Calculated properties

At the HSE level, FePtNi2 (100) in No. 119 (3.6 Å film) shows a calculated band gap of 0.0 eV.